DFT results

LDA run on HfRuBr6 (P-31m) finished: me* = 1.20 m_e
PBEsol+D3 run on RbMgBi (P4/nmm) finished: me* = 0.06 m_e
r2SCAN run on hexagonal CsLiSe (P-6m2) finished: me* = 0.33 m_e
mBEEF run on rhombohedral Pb3Sn2Se4Te (R3m) finished: me* = 0.17 m_e
r2SCAN run on monoclinic Ca6SeSTe4 (C2/m) (remark: doubtful) finished: me* = 0.38 m_e
LDA run on monoclinic Hf2TeSe4S2 (C2) finished: me* = 1.03 m_e
HISS run on tetragonal CsRbGeBr3Cl (I4mm) finished: me* = 0.23 m_e
r2SCAN run on cubic TaGaF6 (Fm-3m) finished: me* = 3.29 m_e